Calculated properties

clean Al(111), Cl atom (in Cl4W; bonded to W; one of 2 alike) of the adsorbed product of the step WCl5 → WCl4* + Cl*, θ = 0.91 nm⁻² by PBEsol ΔSCF on r²SCAN+rVV10 geometries (remark: its lab check passed, but had no case like this; the product may have lower forms) -> Cl 2p3/2 binding energy (referenced to the Fermi level, calibrated to one measured line) 198.31 eV